{"compound": "GeO₆S₂", "space_group": "P2₁/c", "method": "r2SCAN", "conduction-band effective mass [m₀]": 0.65}
{"compound": "LaOSnTe₂", "space_group": "P4/nmm", "method": "r2SCAN+rVV10", "perceptual lightness L*": 68, "CIELAB a*": -13, "CIE b*": 11, "C*": 17}
{"compound": "O₄RhSb", "space_group": "Imma", "method": "r2SCAN", "hole eff. mass (a direction) [m₀]": 1.9, "m_h* (∥ b) [m₀]": 8.1, "c-axis hole mass m_h,c [m₀]": 36}
{"compound": "MoSiTi₂", "space_group": "P4/mmm", "method": "r2SCAN", "ratio of absorption cross-section to particle volume for a small sphere suspended in water at wavelengths of 400 to 700 nm [μm²/μm³]": 9.4, "ratio of absorption cross-section to particle volume for a small sphere suspended in water at wavelengths of 700 to 1350 nm [μm²/μm³]": 3.9}
{"compound": "LiAlVF6", "space_group": "P-31c", "method": "r2SCAN+U", "average Bader charge of Li [e]": 0.94, "average Bader charge of Al [e]": 2.63, "average Bader charge of V [e]": 1.61, "average Bader charge of F [e]": -0.86}
{"compound": "Al₅Cu₅Sr₂", "space_group": "Amm2", "method": "r2SCAN", "optical dielectric constant (real part, 633 nm)": -1.1, "imaginary part of the dielectric function at 633 nm": 26}
{"compound": "Cl₆I₂PaTl₃", "space_group": "C2/m", "method": "r2SCAN+rVV10", "E_form [eV atom⁻¹]": -1.5}
{"compound": "CaPdSrZn", "space_group": "R3m", "method": "r2SCAN+rVV10", "remark": "metallic, and in good metals electrons carry most of the heat", "bulk modulus divided by modulus of rigidity": 2.64, "v_l [km s⁻¹]": 3.29, "transverse sound velocity [km s⁻¹]": 1.65, "Debye velocity [km s⁻¹]": 1.85, "Θ_D [K]": 177, "minimum lattice thermal conductivity κ_min [W/m·K]": 0.38}
{"compound": "Br₆LaPbTl", "space_group": "P3̄1c", "method": "r2SCAN+rVV10", "E_form [eV atom⁻¹]": -1.5}
{"compound": "Pd₂ScZn₂Zr", "space_group": "P3̄m1", "method": "r2SCAN", "average Bader charge of Sc [e]": 1.52, "average Bader charge of Zr [e]": 1.48, "average Bader charge of Pd [e]": -1.29, "average Bader charge of Zn [e]": -0.21}
{"compound": "Ba₄InO", "space_group": "I4₁/a", "method": "r2SCAN", "density ρ [g/cm³]": 4.23}
{"compound": "Br₃ClV₂", "space_group": "C2/m", "method": "r2SCAN+U+rVV10", "conduction-band effective mass [m₀]": 2.80}
{"compound": "BiCaSr", "space_group": "P4/nmm", "method": "r2SCAN+rVV10", "average Bader charge of Sr [e]": 1.29, "average Bader charge of Ca [e]": 1.18, "average Bader charge of Bi [e]": -2.22}
{"compound": "BrCl₃Pu₂", "space_group": "C2/m", "method": "r2SCAN+U", "E_form [eV atom⁻¹]": -2.2}
{"compound": "BiAlSe2", "space_group": "C2/c", "method": "r2SCAN+rVV10", "magnitude of e²qQ/h at the Al site [MHz]": 1.63, "highest Al NQR frequency [MHz]": 0.450, "EFG V_zz (Se) [×10²¹ V/m²]": 9.46, "η of the EFG at Se": 0.06}
{"compound": "AuNbPd₆", "space_group": "P4/mmm", "method": "r2SCAN", "V/N [Å³/atom]": 15}